Re<sub>4</sub>NbN<sub>3</sub>(0001) slab [P-6m2, No. 187]
functional: DFT (r2SCAN)
surface energy per unit area: 1.31 J/m2